| crystal | case | method | remark | zinc-67 quadrupolar coupling C_Q [MHz] |
|---|---|---|---|---|
| amorphous oxide with a metal composition of In:Ga:Zn = 5:1:3 | Zn atom (bonded to 4 O; 2.35 Å from the defect) at interstitial H (charge +1; as a hydroxyl; nearest metals Zn at 2.3 Å, Zn at 2.4 Å, Zn at 2.6 Å, In at 2.8 Å and Zn at 3.0 Å) | HSE06 on r2SCAN geometries | such values missed their lab check; a learned potential made the glass; the sign means little, as η is near 1 | -22.7 |